Calculated properties

crystal & symmetry & system & method & remark & energy difference ΔE with respect to the FM-initialised solution [meV per Mn atom] \\
\hline
CMn2 & C2/m & spins up-up-down-down & WC & doubtful: it includes the strain energy of another functional's geometry & 7.077 \\
MnScAsO & P4/nmm & up-up-down-down spin configuration & DFT-LDA & doubtful: it includes the strain energy of another functional's geometry & 87.06 \\
SnAlMn & P4/nmm & udud magnetic order & r2SCAN meta-GGA & doubtful & 36.48 \\
Ir$_{3}$Mn & I4/mmm & 120° spin-spiral state & r2SCAN meta-GGA & doubtful & -107.7 \\
MnCo2B4 & Immm & spins up-up-down-down & HSE06 hybrid DFT & doubtful: it includes the strain energy of another functional's geometry & 21.29 \\
MnCdOS & Pmmn & 90° spin-spiral state & GGA-PBEsol & doubtful & 5.408 \\
MnLaGe & Pmmn & 90° spin-spiral state & DFT-LDA & doubtful: it includes the strain energy of another functional's geometry & 30.97 \\
BiPd$_{5}$Mn & P4/mmm & ↑↑↓ spin order & GAM & doubtful & 20.31 \\
SnMnSe$_{4}$ & P2/m & udud magnetic order & r2SCAN+rVV10 & doubtful & 55.21 \\